Computed values

According to PET-OMat-S (machine-learned potential), Ag5Co (P4/mmm) has a C44 of 40.86 GPa, a largest normal-mode wavenumber at the simulation cell's Brillouin-zone center of 195.2 cm^-1, a Poisson's ratio (Hill) of 0.363, a longitudinal sound velocity vl (polycrystalline) of 3.681 km/s, a polycrystalline transverse sound velocity of 1.705 km/s and a ΘD (elastic) of 223.7 K.